[r²SCAN+rVV10] Tl₃Pm₂TmSe₆ (C2/m): energy separation between the two highest valence bands = 1.02 eV
[r²SCAN] NbCoB₃ (Cmcm) (remark: metallic, and in good metals electrons carry most of the heat): B/G = 1.43, longitudinal speed of sound = 9.07 km s⁻¹, transverse acoustic velocity = 5.45 km s⁻¹, Debye sound velocity v_D = 6.03 km s⁻¹, Debye characteristic temperature = 874 K, amorphous limit of the lattice thermal conductivity = 2.6 W/(m·K)